LaIn3 (space group Pm-3m), +4.5% uniaxial strain along [110], other dimensions held / GGA-PBEsol / phonon-limited resistivity at 300 K 18.8 μΩ cm; vs experiment: unstrained LaIn3 (AuCu3 type, Pm-3m): resistivity 15.7 μΩ cm (single crystal, 300 K, four-probe dc)
spinel CdAl2O4 (space group Fd-3m) / PET-OMat-S (machine-learned potential) / volume 10.9 Å³/atom